Relaxed structures from a DFT study of the aqueous cleavage of the Ga-O bond of Ga(OH)2(H2O)-OSi(OH)3 (a cluster model of a silicate of Ga) by H3PO4; 3 further explicit waters

They can include metastable forms and fragments. Learned potentials proposed many of the starting structures.

The reactants' complex (1 Ga, 16 H, 14 O, 1 P and 1 Si atoms, singlet), relaxed in B3LYP-D4 in a continuum of water:
33
pbc="F F F"
O -1.683 3.017 -1.896
Si -1.059 1.765 -1.041
O -1.984 0.442 -1.381
O -1.242 2.081 0.558
O 0.482 1.522 -1.449
Ga 1.768 0.287 -1.058
O 0.963 -1.456 -1.019
O 3.158 0.122 -2.216
O 2.353 0.591 0.733
O -2.126 -2.374 2.702
P -1.485 -1.397 1.611
O -1.313 -0.006 2.146
O -2.582 -1.411 0.455
O -0.229 -2.107 1.15
O 2.082 -1.398 2.338
O -0.866 -1.474 -2.964
O 1.212 2.707 1.72
H -1.18 3.844 -1.947
H -1.641 -0.185 -2.065
H -1.307 1.291 1.177
H 0.31 -1.569 -1.767
H 3.576 0.974 -2.41
H 2.287 -0.201 1.378
H 1.924 1.401 1.174
H -2.903 -2.011 3.16
H 0.472 -1.708 -0.155
H -2.436 -0.698 -0.229
H 1.23 -1.762 1.982
H 2.745 -2.092 2.196
H -1.41 -2.267 -3.092
H -0.528 -1.244 -3.846
H 1.119 2.698 2.685
H 0.296 2.618 1.368

The products' complex (1 Ga, 16 H, 14 O, 1 P and 1 Si atoms, singlet), relaxed in B3LYP-D4 in a continuum of water:
33
pbc="F F F"
O -0.564 0.707 -2.19
Si -1.858 1.184 -1.312
O -2.354 -0.011 -0.308
O -3.017 1.489 -2.425
O -1.561 2.566 -0.493
Ga 1.965 -0.843 0.135
O 0.936 -1.299 -1.336
O 3.661 -1.501 0.228
O 1.994 1.08 0.254
O -0.141 -1.765 3.844
P -0.284 -1.501 2.288
O -1.165 -0.303 2.106
O -0.912 -2.818 1.721
O 1.139 -1.332 1.731
O 1.67 2.297 -2.021
O -1.368 -2.605 -0.776
O 0.019 2.041 1.665
H -0.026 -0.082 -1.886
H -1.952 -0.084 0.598
H -3.848 1.89 -2.13
H -0.992 2.506 0.312
H 4.148 -1.362 -0.598
H 1.279 1.482 0.843
H 1.941 1.563 -0.638
H 0.445 -2.502 4.093
H 1.47 -1.672 -2.055
H -1.115 -2.792 0.705
H 2.318 2.071 -2.706
H 0.846 1.811 -2.265
H -0.487 -2.244 -1.056
H -1.928 -1.799 -0.755
H 0.172 2.611 2.434
H -0.428 1.216 1.993

An intermediate (1 Ga, 16 H, 14 O, 1 P and 1 Si atoms, singlet), relaxed in B3LYP-D4 in a continuum of water:
33
pbc="F F F"
O 0.147 2.904 2.27
Si -1.196 2.483 1.382
O -1.128 3.115 -0.119
O -2.54 3.17 2.026
O -1.225 0.879 1.429
Ga -0.005 -0.45 1.031
O 0.324 -2.047 1.898
O 1.37 0.51 2.386
O -1.343 -1.376 -0.178
O 1.208 -0.002 -0.361
P 1.087 0.545 -1.788
O 1.062 -0.652 -2.799
O 2.484 1.21 -2.171
O -0.041 1.511 -1.993
O 0.186 -2.883 -1.813
O 1.642 -3.707 0.243
O -2.525 0.346 -1.821
H 0.475 3.815 2.252
H -0.682 2.568 -0.816
H -2.709 3.045 2.971
H 0.873 -1.905 2.684
H 1.148 1.474 2.436
H -1.857 -0.738 -0.756
H -0.905 -2.012 -0.802
H 2.297 0.457 2.103
H 0.741 -1.544 -2.437
H 2.603 2.114 -1.834
H 0.772 -3.301 -1.116
H -0.104 -3.589 -2.41
H 1.169 -3.136 0.911
H 1.486 -4.621 0.527
H -3.124 0.959 -1.368
H -1.694 0.858 -1.967

An intermediate (1 Ga, 16 H, 14 O, 1 P and 1 Si atoms, singlet), relaxed in B3LYP-D4 in a continuum of water:
33
pbc="F F F"
O 0.49 -2.92 -1.586
Si -0.904 -2.109 -1.776
O -0.875 -0.912 -2.882
O -2.085 -3.095 -2.316
O -1.251 -1.457 -0.282
Ga 0.024 -0.756 1.268
O -0.976 -1.518 2.602
O 1.479 -1.536 0.393
O 1.32 0.062 2.679
O -1.988 2.19 -0.878
P -0.595 1.913 -0.433
O 0.174 3.233 0.058
O 0.242 1.334 -1.64
O -0.449 1.008 0.786
O -3.433 -0.07 -0.301
O 2.488 2.13 1.41
O 2.557 0.559 -0.93
H 1.041 -2.538 -0.842
H -0.477 -0.064 -2.586
H -2.188 -3.967 -1.907
H -1.705 -2.037 2.232
H 2.134 -1.873 1.024
H 1.785 0.86 2.3
H 0.87 0.367 3.483
H -3.041 0.818 -0.498
H 0.172 3.969 -0.578
H 1.211 1.046 -1.397
H -2.135 -0.95 -0.228
H -3.854 0.02 0.568
H 3.157 2.689 1.835
H 1.794 2.736 1.084
H 2.75 1.153 -0.173
H 2.267 -0.283 -0.489

An intermediate (1 Ga, 16 H, 14 O, 1 P and 1 Si atoms, singlet), relaxed in B3LYP-D4 in a continuum of water:
33
pbc="F F F"
O -2.076 1.925 -0.257
Si -2.274 0.58 -1.213
O -1.644 0.995 -2.672
O -3.872 0.255 -1.435
O -1.614 -0.718 -0.548
Ga 0.107 -1.116 0.104
O -0.55 -1.06 2.034
O 0.829 -1.402 -1.804
O -0.381 -3.137 0.063
O 1.028 1.146 -2.207
P 1.335 1.674 -0.802
O 0.449 2.996 -0.553
O 0.831 0.651 0.254
O 2.773 2.052 -0.563
O 1.868 -1.822 0.85
O 3.898 -0.198 0.477
O -1.866 1.246 2.411
H -2.07 1.751 0.714
H -0.659 1.112 -2.65
H -4.429 0.951 -1.814
H 0.161 -1.125 2.692
H 1.002 -0.462 -2.143
H -0.358 -3.582 0.928
H -1.282 -3.269 -0.278
H 1.681 -1.867 -1.833
H -0.511 2.765 -0.464
H -1.332 1.895 2.898
H 2.65 -1.191 0.712
H 2.15 -2.693 0.526
H 3.55 0.666 0.125
H 4.342 0.021 1.311
H -2.695 1.173 2.911
H -1.043 -0.213 2.229

An intermediate (1 Ga, 16 H, 14 O, 1 P and 1 Si atoms, singlet), relaxed in B3LYP-D4 in a continuum of water:
33
pbc="F F F"
O 2.059 2.358 1.095
Si 0.511 2.086 1.502
O -0.171 3.57 1.422
O 0.284 1.389 2.95
O -0.177 1.029 0.415
Ga -0.462 -1.021 0.589
O -0.739 -3.083 0.631
O -2.383 -0.811 -0.068
O -0.881 -0.887 2.429
O 0.121 -1.269 -1.215
P 0.662 -0.31 -2.31
O 0.117 -0.903 -3.707
O 2.161 -0.338 -2.426
O 0.057 1.082 -2.098
O 3.217 0.188 -0.053
O 1.471 -1.341 1.202
O -2.632 0.969 -1.963
H 2.564 1.609 0.686
H -1.059 3.687 1.791
H -0.19 0.497 2.901
H -1.123 -3.459 -0.18
H -3.029 -0.589 0.622
H -0.091 1.214 -0.596
H -1.832 -0.848 2.605
H 1.602 -1.26 2.161
H -0.852 -0.958 -3.758
H -2.519 -0.135 -0.812
H 2.923 0.02 -0.997
H 4.168 0.003 -0.012
H -1.303 -3.386 1.363
H 2.199 -0.811 0.759
H -3.012 0.62 -2.783
H -1.663 1.087 -2.144

An intermediate (1 Ga, 16 H, 14 O, 1 P and 1 Si atoms, singlet), relaxed in B3LYP-D4 in a continuum of water:
33
pbc="F F F"
O -1.829 1.433 1.88
Si -1.638 0.498 0.543
O -1.085 1.494 -0.653
O -3.036 -0.235 0.062
O -0.623 -0.673 0.914
Ga 1.028 -1.272 0.374
O 2.167 -2.229 1.426
O 1.603 -0.736 -1.386
O 0.245 -2.958 -0.486
O 2.876 1.42 -1.017
P 2.423 1.958 0.318
O 1.116 2.864 0.154
O 1.87 0.638 1.109
O 3.388 2.709 1.162
O -0.578 -0.186 -2.774
O 0.604 1.227 3.288
O -2.039 -2.228 -1.676
H -2.371 2.236 1.85
H -0.933 1.053 -1.525
H -3.772 0.306 -0.262
H 2.723 -1.642 1.959
H 0.835 -0.557 -2.006
H 0.106 -3.687 0.14
H -0.641 -2.777 -0.915
H 2.156 0.131 -1.345
H 0.33 2.399 -0.239
H 1.434 0.862 2.004
H -0.584 -0.008 -3.727
H -1.169 -0.962 -2.621
H -0.295 1.42 2.943
H 0.916 2.061 3.674
H -2.63 -2.875 -2.092
H -2.597 -1.684 -1.077

The products' complex (1 Ga, 16 H, 14 O, 1 P and 1 Si atoms, singlet), relaxed in B3LYP-D4 in a continuum of water:
33
pbc="F F F"
O 2.305 1.371 2.594
Si 1.673 2.547 1.67
O 0.065 2.688 1.657
O 2.319 3.908 2.327
O 2.138 2.359 0.084
Ga -0.882 0.037 -0.936
O 0.675 1.123 -1.775
O -2.525 -1.082 -0.325
O -1.53 1.558 -0.024
O 0.162 -0.462 0.652
P 1.209 -1.549 0.9
O 1.582 -2.193 -0.492
O 2.428 -1.094 1.638
O 0.537 -2.703 1.772
O -2.077 0.586 -2.64
O -0.267 -1.434 -2.005
O -1.75 -3.509 0.584
H 2.341 0.438 2.238
H -0.532 2.217 0.98
H 1.956 4.759 2.04
H 1.274 0.56 -2.291
H -3.016 -0.631 0.381
H -1.896 2.238 -0.607
H -2.389 -3.968 1.153
H -0.305 -3.055 1.375
H -0.946 -2.114 -2.131
H 0.843 -1.979 -1.204
H -2.094 1.534 -2.854
H -1.757 0.143 -3.444
H 1.239 1.585 -1.096
H 3.081 2.227 -0.1
H -2.286 -1.98 0.028
H -1.573 -4.122 -0.148

The reactants' complex (1 Ga, 16 H, 14 O, 1 P and 1 Si atoms, singlet), relaxed in B3LYP-D4 in a continuum of water:
33
pbc="F F F"
O -1.282 2.892 -0.996
Si -0.961 1.651 0.045
O -1.78 0.29 -0.419
O -1.552 2.033 1.522
O 0.624 1.466 0.004
Ga 1.912 0.158 -0.042
O 1.934 0.227 -2.118
O 3.737 0.346 -0.068
O 1.848 0.025 2.024
O -1.795 -2.323 3.706
P -1.213 -1.553 2.431
O -0.639 -0.206 2.818
O -2.521 -1.334 1.547
O -0.252 -2.504 1.774
O 0.381 2.118 -3.174
O -0.67 -1.473 -2.175
O 1.155 -1.629 -0.206
H -2.203 3.147 -1.161
H -1.404 -0.29 -1.126
H -1.341 1.327 2.181
H 2.822 0.361 -2.486
H 4.108 0.367 0.826
H 2.355 -0.709 2.407
H 0.909 -0.057 2.386
H -2.381 -1.788 4.269
H 1.347 0.936 -2.517
H -2.342 -0.732 0.767
H -0.172 1.786 -3.898
H -0.251 2.483 -2.516
H -1.226 -2.23 -2.419
H -0.311 -1.128 -3.009
H 0.531 -1.686 -0.979
H 0.633 -1.969 0.601
